A surface Hf atom (bonded to 6 O, and to 2 F of the adsorbate; 0.8 Å below the adsorbate-free surface's top heavy atom) beside the adsorbed product of the step WF5* → WF4* + F* (earlier: WF6 dissociates at its bond to F) on clean ($\bar{1}$11)-oriented monoclinic HfO$_{2}$ surface (coverage 0.76 per nm²) was studied in HSE06 ΔSCF on r2SCAN+rVV10 geometries (remark: its lab check passed, but had no case like this; the product may have lower forms; less sure for a transition metal in a compound), where its E$_{B}$(Hf 4f7/2) − E$_{B}$(substrate Hf 4f7/2) equals 0.52 eV. Within RPBE on rescaled r2SCAN geometries, a single He atom inserted into amorphous Ta$_{4}$N$_{5}$ (mean over cells, without zero-point energy) (remark: not checked against measurements; a cell of the glass isn't fully settled; a learned potential made the glass) is found to have a solution energy at the most stable site per atom, from He gas of 0.88 eV. An H on metal at an O vacancy holding one H (charge +1) in amorphous In-Ga-Zn-O (In:Ga:Zn = 1:3:6) was studied in HSE06 on r2SCAN geometries (remark: such values missed their lab check, which had only other elements; a learned potential made the glass; some sites include a lasting rearrangement of the glass), where its absolute ²H quadrupole coupling constant C_Q, averaged over 24 sites equals 0.062 MHz, its ²H quadrupole coupling e²qQ/h (C_Q), smallest magnitude among 24 sites equals 0.027 MHz, its largest ²H NMR quadrupolar coupling magnitude C_Q in a set of 24 sites equals 0.090 MHz, its site-to-site variation in the absolute ²H quadrupole coupling constant C_Q (1σ, 24 sites) equals 0.018 MHz, its average absolute quadrupolar coupling constant C_Q of H-2, 10 sites bonded to 1 Ga and 1 Zn equals 0.067 MHz and its mean magnitude of the nuclear quadrupole coupling constant C_Q of ²H over the 7 sites bonded to 2 Zn equals 0.062 MHz. Within HSE06-D3(BJ)//r2SCAN+rVV10, the reaction O-H* + (O)2Ta(NMe2)3* → (O)3Ta(NMe2)2* + HNMe2 (later ligand exchange; following O-H* + Ta(NMe2)5 → O-Ta(NMe2)4* + HNMe2 and then O-H* + O-Ta(NMe2)4* → (O)2Ta(NMe2)3* + HNMe2; the grafted Ta is bonded to two O of the surface) on amorphous SiO$_{2}$ with a surface OH density of 4.1 nm⁻² (1.45 nm² cell) (remark: one patch of a glass that a learned potential made) is found to have a slab LUMO energy relative to vacuum after the reaction step (any gaseous product removed) of -1.49 eV.